DFT (r2SCAN) gives defect complex V_O + 2 H near the heterointerface of an amorphous Al2O3 film on amorphous InGaZn4O7 (2.2 Å deep in a-InGaZn4O7, measured from interface 1) (remark: one site in one model; shallow levels aren't counted; the passivant doesn't stay bonded at the defect; includes a wider rearrangement of the stack) a stable charge with the Fermi level at the VBM of amorphous InGaZn4O7 of 4 e and a stable charge with the Fermi level at the CBM of amorphous InGaZn4O7 of 2 e.
TASK predicts that Zn_Hf point defect close to the interface of amorphous HfO2 on amorphous InGaZn4O7 (1.0 Å deep in the a-HfO2 layer measured from interface 1, bonded to 5 O) (remark: one site in one model; shallow levels aren't counted) has a stable charge with the Fermi level at the VBM of amorphous InGaZn4O7 of 2 e and a stable charge with the Fermi level at the CBM of amorphous InGaZn4O7 of -2 e.